First-principles data

formula  space group  theory  calculated smallest valence-to-conduction band separation at the same k-point [eV]
Fe₅Se₆  Pmm2, #25  HSE06  1.05
IrCsO₄  I4₁/amd, #141  HSE06  1.74